Simulation summary

At the harmonic transition-state theory on rev-vdW-DF2 level, the reaction Ru(CH3)Cp(CO)2* → Ru(CH2)Cp(CO)2* + H* on Ru(0001) precovered with 1.9 (Cp) per nm² (slab area 1.59 × 10⁻¹⁴ cm² per cell) (remark: this method missed its lab check on clean surfaces' barriers; may be too fast, as any rise to the separated fragments isn't counted) shows a log10(k_1/s⁻¹), forward step, T = 200 °C of 8.2, a log10(k_1/s⁻¹), forward step, T = 300 °C of 9.0, a log10(k_1/s⁻¹), forward step, T = 400 °C of 9.6 and a log10 of the reactive uptake coefficient at 300 °C, excluding site blocking by the layer of 0.0.
At the harmonic transition-state theory on optB88-vdW//rev-vdW-DF2 level, the reaction Hf(CH3)Cp2* → HfCp2* + CH3* on Si-terminated HfSi(210) (axes b < c < a) (remark: the same calculation in rev-vdW-DF2 missed its lab check on barriers) shows a log10(k_1/s⁻¹), forward step, T = 200 °C of 3.6, a log10(k_1/s⁻¹), forward step, T = 300 °C of 5.3, a log10(k_1/s⁻¹), forward step, T = 400 °C of 6.5 and a base-10 logarithm of the per-site reverse rate constant in s⁻¹ at 300 °C and unit coverages of 13.0.
According to harmonic transition-state theory on optB88-vdW//rev-vdW-DF2, SiH₃CH₃* → CH₃* + SiH₃* on Cl-precovered, Si-terminated NbSi₂(101̄2) (9.1 Cl/nm²) (slab area 1.53 × 10⁻¹⁴ cm² per cell) (remark: the same calculation in rev-vdW-DF2 missed its lab check on clean surfaces' barriers; the surface itself rearranges; an adsorbed state may be short-lived; the layer has a lower arrangement that the search missed; the layer rearranges into a lower form than its reference; the search may have missed a lower arrangement of the layer; may include a further rebuilding of the surface; only an estimate, as no saddle converged) has a log10(k_1/s⁻¹), forward step, T = 200 °C of -7.7, a log10(k_1/s⁻¹), forward step, T = 300 °C of -4.7 and a log10(k_1/s⁻¹), forward step, T = 400 °C of -2.6.
According to harmonic transition-state theory on r2SCAN+rVV10//rev-vdW-DF2, the reaction SiH3CH3* → CH3* + SiH3* on Si-terminated tetragonal WSi2(112) precovered with 18.5 W per nm² (1.24 nm² cell) (remark: the same calculation in rev-vdW-DF2 missed its lab check on clean surfaces' barriers; an adsorbed state may be short-lived; it may split as it lands; the layer is metastable; only an estimate, as no saddle converged; further bonds break past the saddle) has a log10(k_1/s⁻¹), forward step, T = 200 °C of 12.7, a log10(k_1/s⁻¹), forward step, T = 300 °C of 12.6 and a log10(k_1/s⁻¹), forward step, T = 400 °C of 12.5.
According to harmonic transition-state theory on RPBE//rev-vdW-DF2, the reaction SiHCl₃* → SiCl₃* + H* on Si-terminated MnP-type RhSi(011) (axes b < a < c) precovered with 12.6 Si per nm² (slab area 1.58 × 10⁻¹⁴ cm² per cell) (remark: the search may have missed a lower arrangement of the layer; may be too fast, as any rise to the separated fragments isn't counted; the reactant is unbound in this method, so this means little) has a log10(k_1/s⁻¹), forward step, T = 200 °C of 7.3, a log10(k_1/s⁻¹), forward step, T = 300 °C of 8.1 and a log10(k_1/s⁻¹), forward step, T = 400 °C of 8.7.
At the harmonic transition-state theory on rev-vdW-DF2 level, PH* → H* + P*, MoSi₂(110) (tetragonal polymorph), Mo/Si-terminated (remark: this method missed its lab check on barriers; the saddle is mainly another motion than the bond's breaking) shows a log10(k_1/s⁻¹), forward step, T = 200 °C of 11.0, a log10(k_1/s⁻¹), forward step, T = 300 °C of 11.4, a log10(k_1/s⁻¹), forward step, T = 400 °C of 11.6 and a base-10 logarithm of the per-site reverse rate constant in s⁻¹ at 300 °C and unit coverages of 4.5.
According to harmonic transition-state theory on rev-vdW-DF2, the reaction C6H6* → cyclo[CCHCHCHCHCH]* + H* on Si/Ti-terminated C54-TiSi2(131) (axes a < b < c) (remark: this method missed its lab check on barriers) has a log10(k_1/s⁻¹), forward step, T = 200 °C of -0.1, a log10(k_1/s⁻¹), forward step, T = 300 °C of 2.1, a log10(k_1/s⁻¹), forward step, T = 400 °C of 3.7, a base-10 logarithm of the per-site reverse rate constant in s⁻¹ at 300 °C and unit coverages of 2.5 and a log10 γ at 300 °C, γ = reaction probability per gas-surface collision of -2.4.
At the harmonic transition-state theory on optB88-vdW//rev-vdW-DF2 level, the reaction Rh(cod)(Cp)* → Rh(Cp)* + cod* on Rh(211) precovered with 7.9 O per nm² (1.78 nm² cell, cod: 1,5-cyclooctadiene) (remark: the same calculation in rev-vdW-DF2 missed its lab check on clean surfaces' barriers; the surface itself rearranges; the layer rearranges into a higher form than its reference, and a lower one may exist; an adsorbate's ring lies on the surface, and has nearly left its metal; DFT didn't follow the whole path; may be too fast, as any rise to the separated fragments isn't counted) shows a log10(k_1/s⁻¹), forward step, T = 200 °C of 7.7, a log10(k_1/s⁻¹), forward step, T = 300 °C of 9.2 and a log10(k_1/s⁻¹), forward step, T = 400 °C of 10.2.
At the harmonic transition-state theory on optB88-vdW//rev-vdW-DF2 level, the reaction SiH3Cl* → SiH3* + Cl* on Si-terminated PtSi(011) (axes b < a < c) precovered with 6.3 Cl per nm² (slab area 1.58 × 10⁻¹⁴ cm² per cell) (remark: the same calculation in rev-vdW-DF2 missed its lab check on clean surfaces' barriers; the surface itself rearranges) shows a log10(k_1/s⁻¹), forward step, T = 200 °C of -9.1, a log10(k_1/s⁻¹), forward step, T = 300 °C of -5.6, a log10(k_1/s⁻¹), forward step, T = 400 °C of -3.1 and a log10 of the reactive uptake coefficient at 300 °C, excluding site blocking by the layer of -18.3.
According to harmonic transition-state theory on r2SCAN+rVV10//rev-vdW-DF2, the reaction Cu(vtms)* → Cu* + vtms* on Al/Cu-terminated θ-CuAl2(101) (vtms: vinyltrimethylsilane, SiC5H12) (remark: the same calculation in rev-vdW-DF2 missed its lab check on barriers; the saddle has no imaginary mode on a rigid slab) has a log10(k_1/s⁻¹), forward step, T = 200 °C of 6.7, a log10(k_1/s⁻¹), forward step, T = 300 °C of 7.6, a log10(k_1/s⁻¹), forward step, T = 400 °C of 8.3 and a base-10 logarithm of the per-site reverse rate constant in s⁻¹ at 300 °C and unit coverages of 8.0.
At the harmonic transition-state theory on rev-vdW-DF2 level, the reaction Ir(CH2CHCHCH2)(Cp)* + O* → Ir(CH2CHCHCH)(Cp)* + OH* on Ir(100) (remark: this method missed its lab check on barriers; the path may rise further; a lower path, on which other bonds change too, may exist; only an estimate, as no saddle converged) shows a log10 k_fwd (s⁻¹ per site, unit coverages) at 200 °C of 6.3, a log10 k_fwd (s⁻¹ per site, unit coverages) at 300 °C of 7.3, a log10 k_fwd (s⁻¹ per site, unit coverages) at 400 °C of 8.0 and a base-10 logarithm of the per-site reverse rate constant in s⁻¹ at 300 °C and unit coverages of -24.7.
According to harmonic transition-state theory on optB88-vdW//rev-vdW-DF2, the reaction chd* → cyclo[CH2CHCHCHCHCH]* + H* on Mo(110) precovered with 2.3 acac per nm² (1.75 nm² cell, acac: acetylacetonate, chd: 1,3-cyclohexadiene) (remark: the same calculation in rev-vdW-DF2 missed its lab check on clean surfaces' barriers; the layer has a lower arrangement that the search missed; may be too fast, as any rise to the separated fragments isn't counted) has a log10(k_1/s⁻¹), forward step, T = 200 °C of 11.2, a log10(k_1/s⁻¹), forward step, T = 300 °C of 11.6 and a log10(k_1/s⁻¹), forward step, T = 400 °C of 11.8.
At the harmonic transition-state theory on RPBE//rev-vdW-DF2 level, the surface dissociation step SiClF₂* + * → SiClF* + F* on Si/Ti-terminated Ti₅Si₃(0001) (remark: the program warned about an electronic state; no saddle was found on the path) shows a log10(k_1/s⁻¹), forward step, T = 200 °C of 8.5, a log10(k_1/s⁻¹), forward step, T = 300 °C of 9.5, a log10(k_1/s⁻¹), forward step, T = 400 °C of 10.2 and a base-10 logarithm of the per-site reverse rate constant in s⁻¹ at 300 °C and unit coverages of 3.6.
According to harmonic transition-state theory on optB88-vdW//rev-vdW-DF2, the reaction AlH3(N(CH3)3)* → AlH3* + N(CH3)3* on Al/Ni-terminated NiAl(110) precovered with 1.2 iPr-amd per nm² (1.64 nm² cell, iPr-amd: N,N'-diisopropylacetamidinate) (remark: the same calculation in rev-vdW-DF2 missed its lab check on clean surfaces' barriers; only an estimate, as no saddle converged; may be too fast, as any rise to the separated fragments isn't counted) has a log10(k_1/s⁻¹), forward step, T = 200 °C of 5.9, a log10(k_1/s⁻¹), forward step, T = 300 °C of 7.4, a log10(k_1/s⁻¹), forward step, T = 400 °C of 8.4 and a log10 of the reactive uptake coefficient at 300 °C, excluding site blocking by the layer of 0.0.
According to harmonic transition-state theory on rev-vdW-DF2, cleavage of SiHCl₃* into SiCl₃* + H* on a δ-Ni₂Si(100) slab (cell axes b < a < c) terminated by Ni and pre-covered by 5.7 Cl per nm² (slab area 1.05 × 10⁻¹⁴ cm² per cell) (remark: this method missed its lab check on clean surfaces' barriers; may be too fast, as any rise to the separated fragments isn't counted) has a log10(k_1/s⁻¹), forward step, T = 200 °C of 11.2, a log10(k_1/s⁻¹), forward step, T = 300 °C of 11.5, a log10(k_1/s⁻¹), forward step, T = 400 °C of 11.8 and a log10 of the reactive uptake coefficient at 300 °C, excluding site blocking by the layer of 0.0.
According to harmonic transition-state theory on rev-vdW-DF2, the reaction Ti(N(CH3)2)CpN* → Ti(N(CH3)2)(Cp)* + N* on N/Ti-terminated TiN(100) (remark: this method missed its lab check on barriers) has a log10(k_1/s⁻¹), forward step, T = 200 °C of -15.2, a log10(k_1/s⁻¹), forward step, T = 300 °C of -10.1, a log10(k_1/s⁻¹), forward step, T = 400 °C of -6.6 and a base-10 logarithm of the per-site reverse rate constant in s⁻¹ at 300 °C and unit coverages of 10.9.
At the harmonic transition-state theory on r2SCAN+rVV10//rev-vdW-DF2 level, dissociation of adsorbed TiI₄ into TiI₃* and I* on Al-terminated Al₃Ti(110) bearing 5.7 C₂H₅ per nm² (slab area 1.4 × 10⁻¹⁴ cm² per cell) (remark: the same calculation in rev-vdW-DF2 missed its lab check on clean surfaces' barriers; the saddle has no imaginary mode on a rigid slab; the program warned about an electronic state; the layer rearranges into a higher form than its reference, and a lower one may exist; may be too fast, as any rise to the separated fragments isn't counted) shows a log10(k_1/s⁻¹), forward step, T = 200 °C of 4.5, a log10(k_1/s⁻¹), forward step, T = 300 °C of 5.8, a log10(k_1/s⁻¹), forward step, T = 400 °C of 6.8 and a log10 of the reactive uptake coefficient at 300 °C, excluding site blocking by the layer of -7.4.
According to harmonic transition-state theory on RPBE//rev-vdW-DF2, the reaction Si2Cl6* → 2 SiCl3* on Ni/Si-terminated NiSi(111) precovered with 1.9 acac per nm² (1.54 nm² cell, acac: acetylacetonate) (remark: DFT didn't follow the whole path; may be too fast, as any rise to the separated fragments isn't counted; further bonds break past the saddle; the reactant is unbound in this method, so this means little) has a log10(k_1/s⁻¹), forward step, T = 200 °C of -17.1, a log10(k_1/s⁻¹), forward step, T = 300 °C of -12.0 and a log10(k_1/s⁻¹), forward step, T = 400 °C of -8.4.
At the harmonic transition-state theory on optB88-vdW//rev-vdW-DF2 level, the reaction Al(CH₃)₂Cl* → Al(CH₃)₂* + Cl* on Al-terminated RuAl(100) precovered with 2.5 (EtCp) per nm² (slab area 1.61 × 10⁻¹⁴ cm² per cell) (remark: the same calculation in rev-vdW-DF2 missed its lab check on clean surfaces' barriers; the saddle has no imaginary mode on a rigid slab; the layer rearranges into a higher form than its reference, and a lower one may exist; the search may have missed a lower arrangement of the layer; may be too fast, as any rise to the separated fragments isn't counted) shows a log10(k_1/s⁻¹), forward step, T = 200 °C of 11.6, a log10(k_1/s⁻¹), forward step, T = 300 °C of 12.1 and a log10(k_1/s⁻¹), forward step, T = 400 °C of 12.5.
At the harmonic transition-state theory on optB88-vdW//rev-vdW-DF2 level, the reaction Co(iPr-dad)2* → Co(CH3CH(CH3)NCHCNCH(CH3)CH3)(iPr-dad)* + H* on Si-terminated CoSi2(111) precovered with 6.1 H per nm² (1.49 nm² cell, iPr-dad: 1,4-diisopropyl-1,4-diazabutadiene) (remark: the same calculation in rev-vdW-DF2 missed its lab check on clean surfaces' barriers; may be too fast, as any rise to the separated fragments isn't counted) shows a log10(k_1/s⁻¹), forward step, T = 200 °C of 0.4, a log10(k_1/s⁻¹), forward step, T = 300 °C of 2.6 and a log10(k_1/s⁻¹), forward step, T = 400 °C of 4.1.
At the harmonic transition-state theory on RPBE//rev-vdW-DF2 level, the reaction CH3C(CH2)O* + O* → CH3C(CH)O* + OH* on W(110) shows a log10 k_fwd (s⁻¹ per site, unit coverages) at 200 °C of -0.8, a log10 k_fwd (s⁻¹ per site, unit coverages) at 300 °C of 1.6, a log10 k_fwd (s⁻¹ per site, unit coverages) at 400 °C of 3.3 and a base-10 logarithm of the per-site reverse rate constant in s⁻¹ at 300 °C and unit coverages of 7.7.
According to harmonic transition-state theory on rev-vdW-DF2, HCl* dissociation to Cl* + H* on Si-precovered (10.4 nm⁻²) Si-terminated NiSi₂(111) (slab area 1.15 × 10⁻¹⁴ cm² per cell) (remark: this method missed its lab check on clean surfaces' barriers) has a log10(k_1/s⁻¹), forward step, T = 200 °C of 12.4, a log10(k_1/s⁻¹), forward step, T = 300 °C of 12.4, a log10(k_1/s⁻¹), forward step, T = 400 °C of 12.4, a base-10 logarithm of the per-site reverse rate constant in s⁻¹ at 300 °C and unit coverages of -0.8 and a log10 γ at 300 °C, γ = reaction probability per gas-surface collision of 0.0.
According to harmonic transition-state theory on optB88-vdW//rev-vdW-DF2, CH₃C(N)NCH₂O* + O* -> CH₃C(N)NCHO* + OH* on Cu (111) (remark: the same calculation in rev-vdW-DF2 missed its lab check on barriers) has a log10 k_fwd (s⁻¹ per site, unit coverages) at 200 °C of 4.8, a log10 k_fwd (s⁻¹ per site, unit coverages) at 300 °C of 6.2, a log10 k_fwd (s⁻¹ per site, unit coverages) at 400 °C of 7.2 and a base-10 logarithm of the per-site reverse rate constant in s⁻¹ at 300 °C and unit coverages of -3.2.
At the harmonic transition-state theory on optB88-vdW//rev-vdW-DF2 level, the reaction TiI4* → TiI3* + I* on Al-terminated γ-TiAl(110) precovered with 8.8 H per nm² (slab area 1.37 × 10⁻¹⁴ cm² per cell) (remark: the same calculation in rev-vdW-DF2 missed its lab check on clean surfaces' barriers; may be too fast, as any rise to the separated fragments isn't counted; DFT didn't follow the whole path) shows a log10(k_1/s⁻¹), forward step, T = 200 °C of 10.6, a log10(k_1/s⁻¹), forward step, T = 300 °C of 10.9, a log10(k_1/s⁻¹), forward step, T = 400 °C of 11.1 and a log10 of the reactive uptake coefficient at 300 °C, excluding site blocking by the layer of 0.0.
At the harmonic transition-state theory on RPBE//rev-vdW-DF2 level, the reaction ZrCl₄* + AlI₂* → AlClI₂* + ZrCl₃* on Al-terminated D023-ZrAl₃(110) (remark: close to its periodic image, so may depend on the cell's size) shows a log10 k_fwd (s⁻¹ per site, unit coverages) at 200 °C of 0.7, a log10 k_fwd (s⁻¹ per site, unit coverages) at 300 °C of 2.9, a log10 k_fwd (s⁻¹ per site, unit coverages) at 400 °C of 4.5 and a base-10 logarithm of the per-site reverse rate constant in s⁻¹ at 300 °C and unit coverages of 7.0.
At the harmonic transition-state theory on r2SCAN+rVV10//rev-vdW-DF2 level, the surface reaction SiCH₃* + H* → CH₄* + Si* on the Si-terminated Mo₅Si₃(110) surface (remark: the same calculation in rev-vdW-DF2 missed its lab check on barriers; a lower path, on which other bonds change too, may exist) shows a log10 k_fwd (s⁻¹ per site, unit coverages) at 200 °C of -16.8, a log10 k_fwd (s⁻¹ per site, unit coverages) at 300 °C of -11.5, a log10 k_fwd (s⁻¹ per site, unit coverages) at 400 °C of -7.8 and a base-10 logarithm of the per-site reverse rate constant in s⁻¹ at 300 °C and unit coverages of -5.1.
According to harmonic transition-state theory on optB88-vdW//rev-vdW-DF2, CHCOH* → CCOH* + H* on η2-CuAl(001) (Al/Cu-terminated, axis convention b < c < a) (remark: the same calculation in rev-vdW-DF2 missed its lab check on barriers) has a log10(k_1/s⁻¹), forward step, T = 200 °C of -3.3, a log10(k_1/s⁻¹), forward step, T = 300 °C of -0.5, a log10(k_1/s⁻¹), forward step, T = 400 °C of 1.5, a base-10 logarithm of the per-site reverse rate constant in s⁻¹ at 300 °C and unit coverages of 3.2 and a log10 γ at 300 °C, γ = reaction probability per gas-surface collision of 0.0.
At the harmonic transition-state theory on r2SCAN+rVV10//rev-vdW-DF2 level, the SiClF₃* → SiClF₂* + F* step on ZrSi₂(021) with Si termination and axes c < a < b (remark: the same calculation in rev-vdW-DF2 missed its lab check on barriers; the saddle is mainly another motion than the bond's breaking) shows a log10(k_1/s⁻¹), forward step, T = 200 °C of 8.0, a log10(k_1/s⁻¹), forward step, T = 300 °C of 8.7, a log10(k_1/s⁻¹), forward step, T = 400 °C of 9.2, a base-10 logarithm of the per-site reverse rate constant in s⁻¹ at 300 °C and unit coverages of 0.9 and a log10 γ at 300 °C, γ = reaction probability per gas-surface collision of -4.8.
According to harmonic transition-state theory on RPBE//rev-vdW-DF2, the dissociation of SiHN(CH₂CH(CH₃)(O))(CH₃)₂* into SiN(CH₂CH(CH₃)(O))(CH₃)₂* and H* on Ni(111) has a log10(k_1/s⁻¹), forward step, T = 200 °C of 9.2, a log10(k_1/s⁻¹), forward step, T = 300 °C of 10.0, a log10(k_1/s⁻¹), forward step, T = 400 °C of 10.5 and a base-10 logarithm of the per-site reverse rate constant in s⁻¹ at 300 °C and unit coverages of 8.6.
According to harmonic transition-state theory on rev-vdW-DF2, AlHF₂(a) → AlHF(a) + F(a) on the Al-terminated (101̄1) face of Ni₂Al₃ (remark: this method missed its lab check on barriers) has a log10(k_1/s⁻¹), forward step, T = 200 °C of 7.6, a log10(k_1/s⁻¹), forward step, T = 300 °C of 8.6, a log10(k_1/s⁻¹), forward step, T = 400 °C of 9.3, a base-10 logarithm of the per-site reverse rate constant in s⁻¹ at 300 °C and unit coverages of 9.7 and a log10 γ at 300 °C, γ = reaction probability per gas-surface collision of 0.0.